We ran r²SCANh on MgAgAs-type HoPdSb and found that its density is 9.41 g/cm³ and its energy above competing phases is -178 meV/atom.